| crystal | symmetry | case | functional | remark | magnetic moment [Bohr magnetons per atom] |
|---|---|---|---|---|---|
| VCl₂I | Cmcm | - | rVV10 | - | 0.5 |
| Ti-Co compound TiCo₃ | - | (0001)-oriented slab, about 8 Å thick, with Pt for the outermost Ti | LDA | - | 0.9 |
| NiPd₂CoFe₃Mn | C2/m | - | PBEsol | - | 1.8 |
| Mn-Fe-Co-Ga compound MnFeCo₆Ga₄ | I4/mmm | - | PBEsol | - | 0.8 |
| Pd5Ni | R32 | (10-10) surface, 4.0 Å film | PBEsol | - | 0.5 |
| Ta-Mn-Fe compound Ta₂MnFe | Fm3̄m | - | r2SCAN+rVV10 | - | 0.3 |
| SnVS₃Se | Ima2 | - | r2SCAN | - | 0.2 |
| Pu-In compound PuIn | P4/mmm | - | PBEsol | - | 2.8 |
| double perovskite PtCoLa₂O₆ (010) surface | - | 11.6 Å film | HISS | - | 0.3 |
| iron niobium oxide (FeNb₂O₆) | C2/m | (001)-oriented surface, 11.9 Å film | r2SCAN+rVV10 | - | 0.4 |
| 1T-VBr₂ | - | - | HSE06+D3 | not the ground state | 1.0 |
| Nb-Co compound NbCo₂ | P6₃/mmc | - | PBEsol | - | 0.2 |
| CoSb₂F₁₂ | P1̄ | - | LDA | - | 0.2 |
| La-Pt-Pd compound La₂PtPd | - | (112̄0)-oriented slab, about 8 Å thick ({110} on the underlying cubic axes), with Gd for the outermost La | r2SCAN | - | 1.9 |
| VHf₂S₃Se₃ | Cm | two-dimensional crystal, 1 layer | LDA | - | 0.1 |
| Fe-Pt compound Fe₂Pt₃ | Fdd2 | - | BLYP | - | 1.4 |